We ran r2SCAN on Hf2ScSn in Cmcm, orthorhombic and found that its reflectance at a wavelength of 450 nm is 47 %, its reflectance at a wavelength of 550 nm is 54 %, its reflectance at a wavelength of 633 nm is 54 % and its reflectance at a wavelength of 650 nm is 54 %. We ran r2SCAN on CoSc4Te in P2_1/m, monoclinic and found that its Sc–Co nearest-neighbor distance is 2.46 Å and its Sc–Te nearest-neighbor distance is 2.94 Å. We ran r2SCAN+U on CaCrO7P2 in P-1, triclinic and found that its local magnetic moment on Cr is 3.15 Bohr magnetons. We ran r2SCAN on Co2Hf3Pd in P4/mmm, tetragonal and found that its calculated band gap Eg is 0.00 eV.